According to DFT-LDA, AlN (wurtzite), Ge content 18.8% of cation sites, compensating cation vacancies 6.25% of cation sites (single-domain, fully relaxed Al<sub>36</sub>Ge<sub>9</sub>N<sub>48</sub> supercell, one special quasi-random structure) (remark: the same calculation in r2SCAN+rVV10 missed its lab check) has a d33 of 6.7 pm/V, a d31 of -2.9 pm/V, a d15 of -3.5 pm/V and a clamped-film piezoelectric coefficient d33,f along c of 4.99 pm/V. At the HSE level, polar orthorhombic (Pca21) Hf0.5Zr0.5O2 with uncompensated vacancies on 4.69% of the O sites (stress-free, one quasi-random Hf16Zr16O61 cell, single domain, axis 1 the long one and 3 along the polarization as counted from fluorite) (remark: not checked against measurements) shows a d33 of -3.5 pm/V, a d31 of -2.7 pm/V, a d32 of -1.7 pm/V, a d15 of -2.8 pm/V, a d24 of 6.3 pm/V and a clamped-film piezoelectric coefficient d33,f along c of -4.86 pm/V. According to GGA-PBEsol, wurtzite Ga<sub>0.75</sub>Sc<sub>0.25</sub>N doped with 4.17% Gd on the cation sites (single-domain, fully relaxed Ga<sub>34</sub>Sc<sub>12</sub>Gd<sub>2</sub>N<sub>48</sub> supercell, one special quasi-random structure) (remark: the same calculation in r2SCAN+rVV10 missed its lab check) has a d33 of 11.6 pm/V, a d31 of -4.6 pm/V, a d15 of -3.9 pm/V and a clamped-film piezoelectric coefficient d33,f along c of 7.06 pm/V. According to GGA-PBEsol, polar orthorhombic (Pca21) HfO2 with La on 3.12% of the cation sites, Sc on 3.12% of the cation sites and compensating vacancies on 1.56% of the O sites (stress-free, one quasi-random Hf30LaScO63 cell, single domain, axis 1 the long one and 3 along the polarization as counted from fluorite) (remark: not checked against measurements) has a d33 of -2.2 pm/V, a d31 of -2.2 pm/V, a d32 of -2.6 pm/V, a d15 of -2.7 pm/V, a d24 of 6.9 pm/V and a clamped-film piezoelectric coefficient d33,f along c of -3.68 pm/V. According to DFT-LDA, polar orthorhombic (Pca21) ZrO2 with V on 12.5% of the cation sites and N on 6.25% of the anion sites (stress-free, one quasi-random Zr28V4O60N4 cell, single domain, axis 1 the long one and 3 along the polarization as counted from fluorite) (remark: not checked against measurements; a more distorted form of the stress-free polar phase is lower) has a d33 of -1.3 pm/V, a d31 of -18.9 pm/V, a d32 of -7.9 pm/V, a d15 of -19.6 pm/V, a d24 of 8.2 pm/V and a clamped-film piezoelectric coefficient d33,f along c of -7.73 pm/V. According to r2SCAN+rVV10, wurtzite GaN doped with 25% Yb on the cation sites (single-domain, fully relaxed Ga<sub>36</sub>Yb<sub>12</sub>N<sub>48</sub> supercell, one special quasi-random structure) (remark: this method missed its lab check) has a d33 of 10.5 pm/V, a d31 of -4.5 pm/V, a d15 of -4.2 pm/V and a clamped-film piezoelectric coefficient d33,f along c of 6.31 pm/V. According to DFT-LDA, wurtzite Al<sub>0.83</sub>Sc<sub>0.17</sub>N doped with 16.7% Lu on the cation sites (single-domain, fully relaxed Al<sub>32</sub>Sc<sub>8</sub>Lu<sub>8</sub>N<sub>48</sub> supercell, one special quasi-random structure) (remark: the same calculation in r2SCAN+rVV10 missed its lab check) has a d33 of 24.4 pm/V, a d31 of -9.2 pm/V, a d15 of -3.2 pm/V and a clamped-film piezoelectric coefficient d33,f along c of 12.18 pm/V. At the r²SCAN level, Pca2₁ Hf<sub>0.5</sub>Zr<sub>0.5</sub>O<sub>2</sub> with Gd on 3.12% and Ta on 3.12% of the cation sites (stress-free, one Hf<sub>15</sub>Zr<sub>15</sub>GdTaO<sub>64</sub> SQS, monodomain, 1 = long axis, 3 = polarization direction with fluorite as the nonpolar reference) (remark: not checked against measurements) shows a d33 of -1.9 pm/V, a d31 of -4.4 pm/V, a d32 of -2.1 pm/V, a d15 of -3.7 pm/V, a d24 of 7.7 pm/V and a clamped-film piezoelectric coefficient d33,f along c of -3.78 pm/V.